Calculated properties

Compound, Symmetry, System, Functional, Theoretical VBM–CBM gap [eV], expt.
antifluorite dimagnesium carbide, -, +1.5% biaxial strain parallel to (001), r2SCAN+D4, 1.03, -
chalcostibite copper antimony disulfide, -, [100] axis strained uniaxially by +1.5%, DFT-HSE06, 1.60, "CuSbS2 (Pnma): band gap = 1.5 eV (direct, p-type)"
HfSc2Se4, Cmmm, -, DFT-HSE06, 0.00, -
wolframite-type indium vanadate, -, "(001) biaxial strain, ε∥ = +3%, ε⊥ = 0", DFT-r2SCAN, 1.94, -
HfZr5Al3N3, Cm, -, r2SCAN+rVV10+SOC, 0.00, -
RbKTeSe, P3m1, -, DFT-HSE06, 1.24, -
Al2GaScN4, Cm, [001] axis strained uniaxially by -3%, DFT-r2SCAN, 3.61, -
ZnS, P3m1, +0.8% biaxial strain in the (0001) plane, DFT-PBEsol, 2.08, unstrained ZnS (phase not stated): band gap = 3.6 eV (300 K)
Bi2Na2O2SSe, P4mm, [001] axis strained uniaxially by -1.5%, DD-RSH-CAM, 1.89, -
Sc5C3N, P63mc, +1.5% shear strain between [0001] and [1-100], HSEsol, 0.57, -
BiRb2SbO4, C2, [100] axis strained uniaxially by +1.5%, DFT-r2SCAN, 2.37, -
AlInAgZr, Pmmm, lattice fixed to that of ZrZnInAl, HSE12s, 0.00, -